DFT results

Q: What does r²SCAN+rVV10 on rev-vdW-DF2 geometries give for an ordered monolayer of the thiol C18H38S (R-SH → RS* + ½ H2, R = octadecyl) on adsorbate-free Cu(100) surface (5.26 molecules/nm², 2 per cell) (remark: not checked against measurements; without the metal adatoms that real thiolates bind)?
A: The reaction energy per molecule (from the uncoated surface and the gas, negative if favourable) is -3.21 eV.

Task: estimate the r²SCAN+rVV10 on rev-vdW-DF2 geometries result for an ordered monolayer of the thiol C6HF5S (R-SH → RS* + H*, R = pentafluorophenyl, H* on a surface anion) on alpha-phase Al2O3 with a clean exposed (0001) plane (2.04 molecules/nm², 2 per cell) (remark: not checked against measurements; a surface atom has sunk, which raises the work function, and another form may be as low).
Answer: reaction energy per molecule (from the uncoated surface and the gas, negative if favourable) -2.41 eV